DFT results

InAlAs (56.25% In)/In0.875Ga0.125As0.625P0.375 heterojunction, coherently strained to (110)-oriented InP by HSE06+SOC => electron barrier from the first layer into the second -0.408 eV, hole barrier from the first layer into the second -0.137 eV, calculated first layer's gap 1.299 eV, calculated second layer's gap 0.754 eV
R-3c AlF3(01-12) covered by P4_12_12 SiO2(001) by r2SCAN+rVV10 with HSE06 band edges => valence offset (film less substrate) 2.02 eV, conduction offset (film less substrate) -1.17 eV
crystalline MoTiN2 on amorphous HfO2 with 7 O/nm² between them by DFT (r2SCAN) (remark: a learned potential made the glass) => work function of the parted electrode 6.336 eV
ThO2(110)/Pt3Sn(111) interface by r2SCAN+rVV10 (remark: this method failed a lab check: a work of adhesion's change between two substrates) => work of separation 1.07 J/m², work of adhesion (at most twice the metal's surface energy) 1.07 J/m², contact angle 112 degrees
Fm-3m PbS(110) covered by Pnma LaLuO3(001) by r2SCAN+rVV10 with HSE06 band edges => valence offset (film less substrate) -1.97 eV
Pnnm In4Te3(100) covered by P2_1 Te2O5(001) by r2SCAN+rVV10 with HSE06 band edges => valence offset (film less substrate) -2.32 eV, conduction offset (film less substrate) 0.55 eV
R3m Sb2TeSe2(0001) with a Pn-3m Cu2O(111) overlayer by r2SCAN+rVV10 => work of separation 0.70 J/m², shortest distance across 2.50 Å
V/α-Ga2O3(0001) by r2SCAN with HSE06 band edges (remark: this method failed its lab check) => electron barrier -0.08 eV, hole barrier 4.71 eV
CaF2(110)/Y(0001) interface by r2SCAN+rVV10 (remark: this method failed a lab check: a work of adhesion's change between two substrates) => work of separation 0.85 J/m², work of adhesion (at most twice the metal's surface energy) 0.85 J/m², contact angle 107 degrees
P4/mmm MnPt(101) on P63/m Ca5P3O12F(0001) by r2SCAN+rVV10 => shortest distance across 2.13 Å, interface dipole 1.73 eV
amorphous Sc0.8Si0.2O1.6 on 4H-SiC by r2SCAN with hybrid band edges (remark: a learned potential made the glass) => hole barrier 2.291 eV
amorphous Ta0.9Ge0.1O2.45 on Si by dielectric-dependent PBE0 (remark: a learned potential made the glass; this method failed its lab check) => calculated insulator gap 5.770 eV
NbN/AlGaSb2(001) by r2SCAN with HSE06 band edges (remark: this method failed a lab check: a barrier's change between two contacts on one III–V crystal; this method failed a lab check: a barrier's change between two nitrides or other such compounds on Si or Ge) => electron barrier 0.36 eV, hole barrier 0.48 eV
crystalline Ir3Al–amorphous Al2O3 interface, interfacial oxygen 7 nm⁻² by r2SCAN with HSE06 band edges (remark: a learned potential made the glass; doubtful) => hole barrier 3.224 eV
Al3Sc(111) on BaF2(111) (fluorite structure) by r2SCAN+rVV10 => spacing 2.11 Å
P-3m1 MgCl2(0001) with an I-42d CuGaS2(101) overlayer by r2SCAN+rVV10 => work of separation 0.17 J/m², shortest distance across 3.41 Å, interface dipole 0.11 eV